{"formula": "am-InGaZnO4", "case": "O atom (bonded to 2 Ga and 1 Zn; to 1 In, 2 Ga and 1 Zn without the defect; 3.00 Å from the defect) at interstitial H (charge +1; as a hydroxyl; nearest metals Ga at 2.5 Å, In at 2.6 Å, In at 2.7 Å, In at 2.9 Å and Ga at 2.9 Å)", "xc": "r2SCAN meta-GGA", "remark": "such values missed their lab check; a learned potential made the glass; includes a lasting rearrangement of the glass", "quadrupole coupling C_Q of ¹⁷O [MHz]": 4.54, "field-gradient asymmetry η": 0.83}